{"compound": "alpha-quartz SiO2", "space_group": "P3221, No. 154", "system": "S at the O position complexed with a vacancy on the Si sublattice, charge +1, spin 1/2, about C1 symmetry, nucleus: O with 1 S at 1.59 Å and 1 Si at 1.66 Å, 1.59 Å from the atom with the most spin", "method": "DD-PBE0 on HSE06 geometries", "remark": "this charge is never the stable one", "¹⁷O hyperfine coupling (A_xx + A_yy + A_zz)/3 [MHz]": -2.96, "¹⁷O anisotropic HFCC A_aniso (A∥ = A_iso + 2A_aniso) [MHz]": -10.7, "e²qQ/h for ¹⁷O [MHz]": -9.24, "∫(ρ↑ − ρ↓) dV over the atom's Voronoi cell [electrons]": 0.053}
{"compound": "interstitial H in amorphous In-Ga-Zn oxide (In:Ga:Zn = 2:1:2)", "system": "mean over samples", "method": "DD-PBE0 + transition-state theory with r2SCAN prefactors", "remark": "a learned potential made the glass; the activation energy is too high, to judge by measurements", "log10 of the defect diffusion coefficient in cm²/s for charge state +1 at 100 °C": -18.2}
{"compound": "an intermediate of the gas-phase ligand exchange Sc(MeCp)3 + Al(CH3)3 → Sc(MeCp)2(CH3) + Al(MeCp)(CH3)2", "system": "singlet, with both the old and the new bonds", "method": "ωB97X-D3(BJ)", "entropy change from the isolated reactants at 298 K and 1 bar [J/(mol K)]": -207.0, "Sc–H bond length (additional bond between the reactants) [angstrom]": 2.20, "Mayer bond order (MBO) of the additional Sc–H bond linking the reactants": 0.12, "sum of Hirshfeld charges on the atoms of the first reactant [e]": 0.17}
{"compound": "InAl7N8", "space_group": "Cm", "system": "P on Al's site, an ordered alloy, on the 2a site with 4 N neighbours at a mean 1.91 Å", "method": "DD-RSH-CAM", "q_min (lowest stable charge state) [e]": -2}
{"compound": "SiF2I* → SiFI* + F* on the Mo/Si-terminated (110) surface of tetragonal MoSi2", "method": "rev-vdW-DF2", "remark": "this method missed its lab check", "intrinsic activation energy of the surface step, from the adsorbed reactant [eV]": 0.93}
{"compound": "La on Si's site near the interface of amorphous La2O3 on amorphous SiO2", "system": "3.0 Å into the amorphous SiO2 from interface 1, at a site bonded to 4 O, Fermi level at the VBM of amorphous La2O3, against double hcp La and Si", "method": "r²SCAN", "remark": "one site in one model; includes a wider rearrangement of the stack; not converged with the cell's size; not checked against measurements", "ΔE_f, charge state -1 [eV]": 0.38}
{"compound": "clean Al(111)", "system": "Cl atom (in Cl4W; bonded to W; one of 2 alike) of the adsorbed product of the step WCl5 → WCl4* + Cl*, θ = 0.91 nm⁻²", "method": "PBEsol ΔSCF on r2SCAN+rVV10 geometries", "remark": "not checked against measurements; the product may have lower forms", "Cl 2p3/2 BE shift (after adding the work function of the surface without adsorbates, reference: Cl attached to H in HCl vapor) [eV]": -4.99}
{"compound": "amorphous Ga-Zn-O with Ga:Zn = 1:5", "system": "O atom (neighbours Ga at 1.87 Å (which has 4 O), Zn at 2.00 Å (4 O), Zn at 2.06 Å (3 O), Zn at 2.08 Å (4 O)), melt-quench model no. 1, without defects, 1 eV smearing, energy calibration from the experimental ZnO peak position", "method": "LAK with a full core hole on r2SCAN geometries", "remark": "such values missed their lab check; a learned potential made the glass", "O K-edge absorption onset at a cross section of 0.25 Mb [eV]": 532.23, "center of gravity of the O K-edge absorption from 528 to 548 eV [eV]": 538.39, "photon energy of the 1st of 2 absorption maxima at the oxygen K edge [eV]": 535.7, "energy of the 2nd of 2 maxima in the oxygen K-edge X-ray absorption spectrum [eV]": 537.2}
{"compound": "amorphous In-Zn oxide (In:Zn = 1:2)", "system": "In atom (bonded to 6 O; 3.38 Å from the defect) at interstitial H (charge -1; as H on metal; nearest metals Zn at 1.6 Å, Zn at 1.9 Å, In at 2.2 Å, Zn at 3.0 Å and In at 3.4 Å)", "method": "r²SCAN", "remark": "such values missed their lab check, which had only other elements; a learned potential made the glass; usually not the lowest form at this charge", "¹¹⁵In NQCC (C_Q) [MHz]": -205, "quadrupolar asymmetry parameter η_Q": 0.37}
{"compound": "Ti", "space_group": "P63/mmc", "system": "Zn on Ti's site at the I2 stacking fault on (0001)", "method": "r²SCAN", "remark": "not checked against measurements; this method probably overstates the magnetism", "E_seg at the site nearest the fault plane, negative for binding [eV]": -0.203}
{"compound": "loss of the acetylacetonate ligand from Ir(acac)(CO)2* to give Ir(CO)2* + acac* on Ir(211) bearing 5.5 preadsorbed H per nm²", "system": "1.82 nm² cell, acac: acetylacetonate", "method": "r2SCAN+rVV10//rev-vdW-DF2", "remark": "the same calculation in rev-vdW-DF2 missed its lab check on clean surfaces' barriers; an adsorbed state may be short-lived", "intrinsic activation energy of the surface step, from the adsorbed reactant [eV]": 0.33}
{"compound": "baddeleyite-type HfO2", "system": "Y at the Hf position complexed with a vacancy on the O sublattice, lowest-energy configuration for each charge state", "method": "HSE06", "remark": "its two charges lie on unlike sites or axes; not checked against measurements", "(0/+1) donor level above the valence band [eV]": 3.89, "pressure coefficient of ε(+1/0) − E_V [meV/GPa]": -5, "pressure dependence of the (+1/0) level depth below E_C, d(E_C − E_T)/dP [meV/GPa]": 6}
{"compound": "amorphous In-Ga-O with In:Ga = 1:2", "system": "Ga atom (bonded to 4 O; 2.93 Å from the defect) at interstitial H (charge -1; as a hydroxyl; nearest metals Ga at 2.5 Å, In at 2.6 Å, Ga at 2.8 Å, In at 2.9 Å and Ga at 2.9 Å)", "method": "r²SCAN", "remark": "such values missed their lab check; a learned potential made the glass; metals trap two of the electrons, and in HSE06 such forms are almost never as stable as charge +1; includes a lasting rearrangement of the glass", "C_Q(⁷¹Ga) [MHz]": 5.9, "quadrupolar asymmetry parameter η_Q": 0.78}
{"compound": "extra La atom in borosilicate glass with four B to 15 Si", "system": "mean of per-cell minimum-energy sites", "method": "HSE06 on r2SCAN geometries", "remark": "not checked against measurements; the glass is a bond-switching model", "(+1/+3) transition level above the valence band [eV]": 3.07, "(0/+1) donor level above the valence band [eV]": 5.70}
{"compound": "Lu7Pd2Te2", "space_group": "Imm2, No. 44", "system": "DFT-r2SCAN optimised structure, a_0 < c_0 < b_0", "method": "LAK + Boltzmann transport with a constant relaxation time", "remark": "the same calculation in r2SCAN missed its lab check on Hall coefficients for a constant mean free path; so anisotropic that a polycrystal's value can lie far from the mean", "295 K ordinary Hall coeff. (low field, B along a, − for electrons, + for holes) [×10⁻¹⁰ m³/C]": 2.15, "ordinary Hall coefficient R_0 at 295 K in a weak field parallel to b (negative for electron-like carriers) [×10⁻¹⁰ m³/C]": -5.31, "low-field ordinary Hall coeff. (295 K, B ∥ c, n-type negative) [×10⁻¹⁰ m³/C]": -0.081, "directional mean of the ordinary Hall coefficient for ω_cτ ≪ 1 at 295 K (R_H < 0 for electrons) [×10⁻¹⁰ m³/C]": -1.08}
{"compound": "SrF2(111)", "system": "reaction Sr(CH3COO)2* → Sr vacancy + Sr(CH3COO)2(g) at a top Sr atom (originally bonded to 7 F), simulation cell with a 1.29 nm² cross-section parallel to the surface", "method": "HSE06-D3(BJ)//r2SCAN+rVV10", "remark": "not checked against measurements", "desorption energy of the etching product [eV]": 5.76}
{"compound": "ZrS2 monolayer capped by HfSSe (Se-Hf-S from the bottom), with the cap layer shifted 5/6 of the long in-plane cell diagonal from AbC CaB stacking", "system": "strain-matched to a common lattice, stacking letters run upward with anion sites capitalized, AbC AbC falls at 1/3", "method": "r2SCAN+rVV10", "remark": "not checked against measurements", "energy difference ΔE from the AbC AbC configuration [meV per unit cell]": 52.75, "interlayer separation measured between the facing planes of atoms [angstrom]": 3.437, "Δφ (electrostatic potential in vacuum, above minus below) [mV]": 89.8}
{"compound": "silicon (100) surface in the 2×1 reconstruction with one iodine atom at each end of every dimer", "system": "etch step (*Si)2(*SiI)SiI + H2O(g) → (*Si)2(*SiI)Si(OH) + HI(g) (H2O replacing I), computational cell spanning 1.18 nm² in the surface plane", "method": "HSE06-D3(BJ)//r2SCAN+rVV10", "remark": "includes the strain of a crowded layer; its k-points omit Γ, so the gap may be too wide", "calculated thin-slab bandgap (before the etch step, surface states included) [eV]": 1.84, "vacuum-referenced highest occupied eigenvalue of the slab prior to the step [eV]": -5.86, "vacuum-referenced lowest unoccupied eigenvalue of the slab prior to the step [eV]": -4.01, "calculated thin-slab band gap including surface states at the transition state [eV]": 1.81, "calculated gap between the highest occupied and lowest unoccupied levels of the thin slab, surface states included, after the step and loss of any gaseous product [eV]": 1.80, "slab HOMO energy vs. vacuum after reaction, with any gas-phase product removed [eV]": -5.81}
{"compound": "periclase (MgO)", "system": "Pt at the Mg position, charge -1, spin 1/2, about D4h symmetry, nucleus: Mg with 6 O at 1.99 to 2.12 Å, 4.23 Å from the atom with the most spin, mean of 4 alike", "method": "DD-PBE0 on HSE06 geometries", "remark": "the isotropic part lacks core polarization", "isotropic HFCC of magnesium-25 [MHz]": -3.99, "²⁵Mg axial hyperfine parameter b (A∥ = a + 2b) [MHz]": -0.35}
{"compound": "bilayer of MoSiGeN4 (N-Si-N-Mo-N-Ge-N from the bottom) on MoSiGeN4 (N-Ge-N-Mo-N-Si-N from the bottom) in AbBcBbA BcCaCcB stacking", "system": "stacking notation starts at the bottom, capitals mark anions", "method": "r2SCAN+rVV10", "remark": "not checked against measurements", "calculated energy band gap [eV]": 1.31}
{"compound": "reaction Ru(acac)3* → Ru(CH3C(O)CHC(CH2)O)(acac)2* + H* on Ru(0001) precovered with 5.7 CO per nm²", "system": "1.59 nm² cell, acac: acetylacetonate", "method": "harmonic transition-state theory on optB88-vdW//rev-vdW-DF2", "remark": "the same calculation in rev-vdW-DF2 missed its lab check on clean surfaces' barriers; any barrier to entering the layer is left out; may be too fast, as any rise to the separated fragments isn't counted", "log10(s_r) at 300 °C, with s_r the reactive sticking coefficient without blocking by the layer": 0.0}
{"compound": "clean RuAl(110)", "system": "ordered monolayer of the thiol C6HF5S (R-SH → RS* + ½ H2, R = pentafluorophenyl), packing density 3.19 molecules/nm², 2 per supercell", "method": "BEEF-vdW on rev-vdW-DF2 geometries", "remark": "not checked against measurements; r2SCAN+rVV10's magnetism here may be an artefact", "SAM formation energy per molecule vs the unfunctionalized surface and gas-phase precursor (negative if exothermic) [eV]": -1.86, "WF of the uncoated surface [eV]": 4.91}
{"compound": "F/AlN(0001) at θ = 0.75 F per surface Al", "system": "surface Al atom (bonded to 3 N, and to Cl of the adsorbate; 1.8 Å below the adsorbate-free surface's top heavy atom; one of 2 alike) beside intact adsorbed BCl3, θ = 1.00 nm⁻²", "method": "r2SCAN ΔSCF on r2SCAN+rVV10 geometries", "remark": "its lab check passed, but had no case like this; the slab has an unscreened polarization field; the slab's own field lowers the top's lines by roughly 0.55 eV against the substrate's; a bond of the surface opens", "Al 2p3/2 CLS relative to the substrate component [eV]": 0.29, "Al 2p3/2 BE shift from the substrate line (initial-state part only) [eV]": 0.20}
{"compound": "gaseous LaCl2I", "system": "name: dichloroiodolanthanum", "method": "binary-encounter-Bethe (BEB) theory on G0W0 levels//ωB97X-D3(BJ)", "remark": "not checked against measurements", "σ_ion (total, electron impact, 10 eV) [Å²]": 0.0200, "σ_ion (total, electron impact, 12 eV) [Å²]": 1.27, "σ_ion (total, electron impact, 15 eV) [Å²]": 4.75, "σ_ion (total, electron impact, 20 eV) [Å²]": 9.22, "σ_ion (total, electron impact, 30 eV) [Å²]": 14.4, "σ_ion (total, electron impact, 50 eV) [Å²]": 17.8}
{"compound": "O vacancy near the interface of orthorhombic HfO2(100) on amorphous SiO2", "system": "5.0 Å into the amorphous SiO2 from interface 1, total charge 0, reaction: Si-Si + H2 → Si-H + H-Si", "method": "HISS", "remark": "one path at one site in one model; may include a change elsewhere in the stack; not checked against measurements", "activation barrier in the forward direction [eV]": 2.24, "activation energy of the reverse reaction [eV]": 3.02, "reaction energy (negative = exothermic) [eV]": -0.78}
{"compound": "regular Zn-O bond near the interface of amorphous Al2O3 on ZnO(11-20)", "system": "0.1 Å into the ZnO from interface 1, total charge 0, reaction: Zn-O + H2 → Zn-H + H-O", "method": "HSE06", "remark": "one path at one site in one model; the reactants have a lower arrangement; not checked against measurements", "activation barrier in the forward direction [eV]": 0.16, "reaction energy (negative = exothermic) [eV]": -0.26}
{"compound": "cubic Sc2O3", "system": "Pt at the Sc position, Wyckoff position 24d, coordinated by 6 O at an average distance of 2.12 Å", "method": "DD-RSH-CAM", "no-phonon line energy for hole trapping by the defect in charge state -1 [eV]": 3.65, "reorganization energy for hole capture by the q = -1 defect [eV]": 1.22, "average vibrational quantum for hole capture by a center of charge -1 [meV]": 51, "lower bound on the Huang–Rhys factor S for hole capture in charge state -1": 23.9, "classical energy barrier for hole capture by multiphonon emission at charge -1 [eV]": 1.20, "peak emission energy E_em for hole capture at charge -1 (if radiative) [eV]": 2.43}
{"compound": "bare (0001)-oriented slab of hexagonal La2O3", "system": "surface O atom (bonded to 3 La, and to Si of the adsorbate; 0.5 Å above the adsorbate-free surface's top heavy atom) beside reacted SiH2I2 (split into H2ISi (on La and O) and I (on La)), θ = 0.83 nm⁻²", "method": "r2SCAN ΔSCF on r2SCAN+rVV10 geometries", "remark": "its lab check passed, but had no case like this; the substrate's O line converged slowly; other products may be lower", "O 1s BE shift from the substrate line (initial-state part only) [eV]": 1.63}
{"compound": "gas-phase protolysis SiH(N(CH3)2)(OCH3)2 + CH3OH → Si(N(CH3)2)(OCH3)3 + H2", "method": "transition-state theory with Eckart tunneling on ωB97M-V//ωB97X-D3(BJ)", "remark": "this method missed its lab check on rates", "log10(k_∞/cm³ molecule⁻¹ s⁻¹) at 100 °C": -29.9, "log10(k_∞/cm³ molecule⁻¹ s⁻¹) at 200 °C": -26.9, "log10(k_∞/cm³ molecule⁻¹ s⁻¹) at 300 °C": -24.9, "log10(k_∞/cm³ molecule⁻¹ s⁻¹) at 400 °C": -23.4}
{"compound": "pristine TiN(100)", "system": "F atom (bonded to C, and to Ti of the surface) of intact adsorbed CF3, θ = 0.86 nm⁻²", "method": "r2SCAN ΔSCF on r2SCAN+rVV10 geometries", "remark": "its lab check passed, but had no case like this", "F 1s core-level binding energy relative to E_F (calibrated against one experimental peak) [eV]": 686.36}
{"compound": "amorphous In-Ga-Zn oxide (In:Ga:Zn = 3:1:2)", "system": "12 O atoms (those within 4 Å of the defect) at an O vacancy (charge 0; the missing O was bonded to 4 In; nearest metals In at 2.0 Å, In at 2.1 Å, In at 2.2 Å, In at 2.6 Å and Ga at 3.5 Å)", "method": "r²SCAN", "remark": "not checked against measurements; a learned potential made the glass; includes a lasting rearrangement of the glass", "mean initial-state O 1s core-level shift (CLS) in binding energy vs. the same atoms without the defect [eV]": 0.17}
{"compound": "reaction cyclo[CCCHCHCH]* → CCHCHCHC* on Al/Cu-terminated θ-CuAl2(101)", "method": "harmonic transition-state theory on RPBE//rev-vdW-DF2", "log10 k_fwd (s⁻¹) at 200 °C": -1.5, "log10 k_fwd (s⁻¹) at 300 °C": 1.1, "log10 k_fwd (s⁻¹) at 400 °C": 3.0, "log10 k_r (s⁻¹) for the reverse reaction at 300 °C": 10.8}